| Crystal | Symmetry | System | Theory | Remark | Result |
|---|---|---|---|---|---|
| yttrium iridium oxide YIrO₄ | P2₁/c | (101̄) face, terminated by a half layer of O, with a half layer of O and O beneath, from the bulk band edges | DFT-r2SCAN | - | conduction band minimum below the vacuum level 5.5 eV |
| garnet Y₃Al₅O₁₂ | - | migration of the silicon interstitial, +4 charge state | DFT-r2SCAN | - | migration energy (E_m) for three-dimensional transport 2.01 eV |
| 4H-SiC | P6₃mc | complex formed by a silicon antisite on the carbon site and a nitrogen interstitial | DFT-HSE06 | Si_C–N_i(0) is lower with its parts further apart; Si_C–N_i can rearrange into a lower defect; N_i can rearrange into a lower defect | association energy (neutral pair from neutral constituents, isolated defects minus complex) 0.20 eV |
| niobium nickel boride NbNiB | Cmcm | (110) face, Nb-terminated, with Ni beneath | DFT-r2SCAN | - | vacuum work function 3.6 eV |
| Nb2Pt3 | Immm | - | DFT-r2SCAN | - | calculated energy gap including spin-orbit interaction 0.00 eV |
| Bi2Te3 | R3m | - | DFT-HSE06 | - | calculated energy band gap of an isolated layer 1.34 eV |
| Ge1 Se3 Tl2 | P1̄ | missing thallium atom, Wyckoff site 2i, x = 0.25, y = 0.18, z = 0.89 | r2SCAN+rVV10 with HSE06 band edges | - | transition level ε(1-/0) measured from the VBM 0.02 eV; transition level ε(1-/0) measured down from the CBM 1.58 eV |
| rutile (TiO₂) | - | complex formed by gallium at the titanium position and a hydrogen interstitial | DFT-HSE06 | sensitive to the host's soft mode | association energy ((Ga_Ti–Hᵢ)⁰ formed from Ga_Ti¹⁻ + Hᵢ¹⁺, isolated defects minus complex) 0.11 eV; association energy ((Ga_Ti–Hᵢ)¹⁻ formed from Ga_Ti¹⁻ + Hᵢ⁰, isolated defects minus complex) 0.12 eV |